crystal & space group & case & theory & remark & result \\
\hline
formation of MoF3* and F* from MoF4* on the Mo/N-terminated β-Mo2N(001) slab & - & - & harmonic transition-state theory on r2SCAN+rVV10//rev-vdW-DF2 & the same calculation in rev-vdW-DF2 missed its lab check on barriers & log10(k_rev/s⁻¹) at 300 °C, per site at unit coverages 7.6 \\
A-La2O3 & - & substitutional Sb on the La site, charge -2, on the O site with 4 La at 2.37 to 2.45 Å, atom: O with 1 Sb at 2.17 Å, 5 La at 2.54 to 3.00 Å and 1 O at 2.78 Å, 2.2 Å from the defect & HSE06 ΔSCF on r2SCAN geometries & such values missed their lab check & O 1s XPS chemical shift vs. the equivalent site in the defect-free crystal 0.66 eV; O 1s BE shift referenced to the mean over O sites in the pristine host 0.40 eV \\
an isolated pair of neutral Ge and Pt atoms & - & lowest electronic state found, spin-unrestricted & scalar-relativistic Hartree-Fock & unlike r2SCAN's & number of spin-up minus spin-down electrons with the atoms 1.2 Å apart 2 \\
a-InZnO (In:Zn = 1:2) & - & O atom (bonded to 3 Zn; to 1 In and 3 Zn without the defect; 3.00 Å from the defect) at an O vacancy holding one H (charge -1; as H on metal; the missing O was bonded to 1 In and 2 Zn; nearest metals Zn at 1.8 Å, Zn at 2.0 Å, In at 2.2 Å, In at 3.2 Å and Zn at 3.3 Å) & HSE06 on r2SCAN geometries & such values missed their lab check; a learned potential made the glass; it may ionize in a larger cell; metals trap two of the electrons, and in HSE06 such forms are almost never as stable as charge +1 & ¹⁷O NMR quadrupolar coupling parameter C_Q 4.01 MHz \\
reaction chain-C6* → 2 CCC* on Al/Co-terminated CoAl(110) & - & chain-C6: a chain of bare carbon atoms & RPBE//rev-vdW-DF2 & - & energy barrier for the surface reaction from the adsorbed initial state 1.79 eV \\
HfO2 in the polar orthorhombic Pca2_1 phase & - & biaxial strain +3% in the (001) film plane, domain-wall-free switching through Pbcm with oxygen anions penetrating the cation planes & r2SCAN+rVV10 & - & mean anion–cation relative displacement 0.748 Å; effective charge per anion over the polarization reversal path -2.13 e \\
aqueous [CoCl2(H2O)4] complex & - & octahedral quartet, three unpaired electrons & ωB97M-V/SMD//B3LYP-D4 with no outer waters & - & smallest Wiberg bond order among the Co–Cl bonds 0.23; highest cobalt–chlorine Wiberg bond order 0.27; WBI_min(Co–OH2) 0.14; max. WBI(Co–OH2) 0.15 \\
initially clean Ni(111) after adsorption of 6.4 Cl atoms per nm² & - & reaction 1/2 Cl2(g) → Cl(surface), lateral cell area of 0.62 nm² & rev-vdW-DF2//r2SCAN+rVV10 & r2SCAN+rVV10 missed its lab check; its electronic state is in doubt & ΔEr averaged over coverage from 0 to this value -2.18 eV; average reaction energy from 4.8 per nm² to this coverage -2.17 eV \\
amorphous oxide with a metal composition of In:Ga:Zn = 5:1:6 & - & O atom (bonded to 3 In and 1 Zn; 1.92 Å from the defect) at interstitial H (charge -1; as a hydroxyl; nearest metals Zn at 2.3 Å, Zn at 2.4 Å, In at 2.7 Å, In at 2.7 Å and In at 3.1 Å) & r²SCAN & such values missed their lab check; a learned potential made the glass; metals trap two of the electrons, and in HSE06 such forms are almost never as stable as charge +1; includes a lasting rearrangement of the glass; the sign means little, as η is near 1 & ¹⁷O NMR quadrupolar coupling parameter C_Q 2.42 MHz; quadrupolar asymmetry parameter ηQ 0.98 \\
adsorbed SiCl(CH3)3 on Co(0001) & - & - & detailed balance with unit sticking on r2SCAN+rVV10//rev-vdW-DF2 & the same calculation in rev-vdW-DF2 missed its lab check on binding energies & log10(k_des/s⁻¹) at 200 °C 9.5; log10(k_des/s⁻¹) at 300 °C 10.5; log10(k_des/s⁻¹) at 400 °C 11.2 \\
4H-SiC(11-20) surface covered with nitrided SiO2 & - & O atom (bonded to 2 Si at 1.61 to 1.63 Å with an angle of 156°; 5.4 Å into the amorphous SiO2 from the interface) in a stack & PBEsol ΔSCF on HSE06 geometries & atoms' shifts narrowly missed their lab check; one small model of the interface & O 1s XPS peak shift towards higher binding energy from the average position inside the amorphous SiO2 0.14 eV; initial-state (IS) term of the O 1s core-level shift (CLS) with the mean line inside the amorphous SiO2 taken as zero 0.15 eV; O 1s binding-energy shift due to final-state effects (reference: average line inside the amorphous SiO2 film) -0.01 eV \\
gaseous AlMeCl2 & - & - & PBE0-D3(BJ) & - & r(Al-C) between the central atom and the ligand 1.927 Å; r(Al-Cl) between the central atom and the ligand 2.090 Å; partial charge on the central Al from IAO population analysis 1.09 e; Bader charge of the central Al atom 2.35 e \\
Sr-doped orthorhombic Pbcn HfO2 with 3.12% of cation sites doped and charge-compensating O vacancies on 1.56% of O sites & - & εxx = εyy = -3% referred to the polar phase's (001) plane, this phase's own lowest-energy orientation, one SQS realization, Hf31SrO63 & r2SCAN+rVV10 & - & mean atomic charge of Sr from Bader analysis 1.60 e; mean atomic charge of Hf from Bader analysis 2.72 e; mean atomic charge of O from Bader analysis -1.36 e \\
reaction Co(EtCp)* → Co(cyclo[C(CHCH3)CHCHCHCH])* + H* on Si-terminated CoSi2(111) & - & - & rev-vdW-DF2 & this method missed its lab check & energy barrier for the surface reaction from the adsorbed initial state 1.04 eV \\
interstitially incorporated In in amorphous Si3N4 & - & net charge +1, mean of the cells & r²SCAN & not checked against measurements; a learned potential made the glass; the guest binds to a flaw of the glass in some cells; charge or spin leaves the guest in some cells; a lower path may be missing & activation barrier for moving 10 Å from the ground-state site 5.40 eV \\
InAl7N8 & Cm & Cd on Al's site, an ordered alloy, on the 2a site with 4 N neighbours at a mean 1.91 Å & HSE & not checked against measurements & ZPL position for electron capture by a center of charge 0 3.64 eV; lattice relaxation energy for electron capture by the 0 charge state 0.46 eV; mean phonon energy of the q → q − 1 electron-capture transition with q = 0 76 meV; S (Huang–Rhys, lower bound) for e⁻ capture at q = 0 6.1; classical barrier height Eb for radiationless electron capture at defect charge 0 5.53 eV; photoluminescence peak energy for radiative recombination of a conduction-band electron with the defect in charge state 0 3.18 eV \\
amorphous oxide with a metal composition of In:Ga:Zn = 2:1:2 & - & Zn atom (bonded to 5 O; to 4 O without the defect; 3.09 Å from the defect) at an O vacancy (charge 0; the missing O was bonded to 2 In, 1 Ga and 1 Zn; nearest metals Zn at 1.5 Å, In at 1.9 Å, Ga at 2.5 Å, In at 2.6 Å and Zn at 3.1 Å) & r²SCAN & not checked against measurements; a learned potential made the glass; with the core hole its sign may differ & Zn 1s binding energy shift without final-state effects, relative to the Zn average in the defect-free film 0.02 eV; Zn 1s binding energy shift in the initial-state approximation, relative to the same atom without the defect 0.12 eV \\
Si-terminated HfSi(210) (lattice constants b < c < a) with adsorbed CH3NCH & - & - & RPBE//rev-vdW-DF2 & the same calculation in rev-vdW-DF2 missed its lab check & formation energy referenced to gas-phase CH4, NH3 and H2 2.93 eV \\
Mn-for-Al substitution at the (211) twin boundary in θ-CuAl2 & - & Al-site substitution, d = 1.3 Å from the GB plane, GB area per solute 0.74 nm² & r²SCAN & not checked against measurements & segregation energy E_seg (zero: solute substituting in bulk CuAl2, negative: bound) -0.17 eV \\
amorphous oxide with a metal composition of In:Ga:Zn = 3:2:1 & - & O atom (bonded to 2 In, 1 Ga and 1 Zn; to 1 In, 1 Ga and 1 Zn without the defect; 3.49 Å from the defect) at interstitial H (charge +1; as a hydroxyl; nearest metals Ga at 2.4 Å, Ga at 2.7 Å, In at 2.8 Å, Ga at 3.1 Å and Ga at 3.4 Å) & r²SCAN & not checked against measurements; a learned potential made the glass; without the cell's charged background, about 0.2 eV higher per unit of positive charge; with the core hole its sign may differ & O 1s binding energy shift without final-state effects, relative to the O average in the defect-free film -0.34 eV; O 1s binding energy shift in the initial-state approximation, relative to the same atom without the defect 0.06 eV \\
the gas-phase silylation RhCl(CO)2 + SiH4 → Rh(SiH3)(CO)2 + HCl & - & - & transition-state theory with Eckart tunneling on ωB97M-V//ωB97X-D3(BJ) & not checked against measurements & log10(k∞/cm³ molecule⁻¹ s⁻¹) at 100 °C -15.1; log10(k∞/cm³ molecule⁻¹ s⁻¹) at 200 °C -14.6; log10(k∞/cm³ molecule⁻¹ s⁻¹) at 300 °C -14.3; log10(k∞/cm³ molecule⁻¹ s⁻¹) at 400 °C -14.0 \\
amorphous oxide with a metal composition of In:Ga:Zn = 2:1:3 & - & In atom (bonded to 6 O; 2.67 Å from the defect) at interstitial H (charge +1; as a hydroxyl; nearest metals Zn at 2.5 Å, In at 2.7 Å, In at 2.7 Å, In at 2.7 Å and Zn at 2.9 Å) & HSE06 on r2SCAN geometries & such values missed their lab check, which had only other elements; a learned potential made the glass; includes a lasting rearrangement of the glass & ¹¹⁵In quadrupolar coupling constant C_Q -399 MHz \\
an extra Mo atom in amorphous Ta2O5 & - & charge +2, mean over cells' lowest sites & r²SCAN & a learned potential made the glass & Bader charge on the Mo atom 1.69 e; N↑ − N↓ 2.7 μ_B \\
Σ75 (7-51)[11-2] symmetric tilt grain boundary in diamond-cubic C & - & - & GGA-PBEsol & not checked against measurements & interfacial work of separation 8.97 J m⁻² \\
initially clean bixbyite Y2O3(111) after adsorption of 9.3 HCl/nm² & - & removal of one surface atom as H2O(g), lateral cell area of 1.94 nm² & r2SCAN+rVV10 & not checked against measurements; a rebuilt layer, which a real surface needn't reach; an upper bound & energy required for removal at the least strongly held site found, any ligands being taken from the surface 0.75 eV \\
elementary step CH3C* → CH3* + C* on the silicon-terminated (011) surface of IrSi (indexed with b < a < c) & - & - & harmonic transition-state theory on rev-vdW-DF2 & this method missed its lab check on barriers & 200 °C forward rate constant, log10(k/s⁻¹) -9.3; 300 °C forward rate constant, log10(k/s⁻¹) -5.4; 400 °C forward rate constant, log10(k/s⁻¹) -2.7; log10(k_rev/s⁻¹) at 300 °C, per site at unit coverages -1.4 \\
AlN(0001), with three F for every four top Al atoms & - & reaction Al* + F* + Hhfac(g) → Al(hfac)* + HF(g) at a top Al atom (originally bonded to 3 N and 3 F), lateral cell area of 1.33 nm² & rev-vdW-DF2//r2SCAN+rVV10 & not checked against measurements; the polar slab has an unscreened field & energy of reaction for ligand uptake -1.38 eV \\
Si-H bond oxidation by H2O2 in water (SiGe cluster model SiH2(GeH3)-H) & - & extra explicit H2O: 3, etchant: 1 mol/L, reaction type: multistep oxidation & PBE0-D3(BJ)/SMD//B3LYP-D4 & this method missed its lab check; the change with temperature is unreliable & log10 of the reaction rate per bond in 1/s from the Eyring equation at 80 °C with 1 M etchant -6.8 \\
a-GaZnO (Ga:Zn = 1:1) & - & O atom (neighbours Ga at 1.87 Å (which has 4 O), Ga at 1.89 Å (3 O), Zn at 2.01 Å (5 O); 3.03 Å from the defect) at an O vacancy holding one H (charge 0; as H on metal; the missing O was bonded to 1 Ga and 3 Zn; nearest metals Zn at 1.7 Å, Zn at 2.0 Å, Ga at 2.2 Å, Zn at 2.7 Å and Ga at 3.3 Å) & r²SCAN & not checked against measurements; a learned potential made the glass; this form is never the stable one in HSE06 & ¹⁷O a_iso -102 MHz; ¹⁷O hyperfine principal value (smallest in magnitude) -79.0 MHz; ¹⁷O HFC tensor principal value of intermediate magnitude -79.0 MHz; ¹⁷O hyperfine principal value (largest in magnitude) -148 MHz \\
atomic F adsorbed on hydroxylated MgO(111), with 13.1 bridging OH per nm² & - & coverage of 1.09 × 10¹⁴ cm⁻² & r2SCAN+rVV10 & a self-trapped state could be lower; the gap nearly closes, so it's sensitive to the cell and method; at best metastable, as a reacted form is lower in r2SCAN+rVV10 & shortest donor-H-to-acceptor distance in O-H···F hydrogen bonds from the surface 1.62 Å \\
Ti substitutional at the Se site of freestanding single-layer 2H-MoSe2 & - & - & HSE & a charge is only barely stable & preferred charge state when the Fermi level lies at the middle of the band gap 0.00 e; largest stable q (signed) 1 e; most negative stable charge state -1 e \\
Ti at the coincidence interface of Ru(0001) with Ti-terminated TiN(111) & - & solute coverage 1 atom per 1.01 nm², 16:13 coincidence cell, 13.9° rotation, TiN strained 0.3% and 0.3% & RPBE & the same calculation in r2SCAN missed its lab check; an idealized interface, with no sites tried inside the TiN; the conductor would break within itself first & Rice-Wang strengthening energy per solute atom (positive = strengthening, negative = embrittling), solute remaining on the TiN surface 1.84 eV \\